DFT results

C54 TiSi2 | LDA (remark: without LO-TO splitting) | ω_max(Γ): 446 cm⁻¹
AlGaB2N4 (space group Amm2, orthorhombic), uniaxially strained by +1% along [001] | PBEsol (remark: without LO-TO splitting) | ω_max(Γ): 937 cm⁻¹
NaHgAs (space group P4/nmm, tetragonal) | SevenNet-0 (machine-learned potential) (remark: doubtful: it relaxed to a cell whose proportions differ from the given one's by over 8%; without LO-TO splitting) | ω_max(Γ): 169 cm⁻¹
Sc2AlN3 (space group P-3m1, trigonal) | MACE-MPA-0 (machine-learned potential) (remark: without LO-TO splitting) | ω_max(Γ): 683 cm⁻¹